Computed values

| compound | space group | method | magnetic moment [μB per atom] |
|---|---|---|---|
| Co3MnO6 | R3 | r2SCAN+U | 0.00 |
| GeLaZn | P6₃/mmc, hexagonal | DFT-r2SCAN | 0.00 |
| H₂MgO₂ | Fdd2, orthorhombic | r2SCAN+D3 | 0.00 |
| HfRb₂S₃ | C2/m, monoclinic | r2SCAN+rVV10 | 0.00 |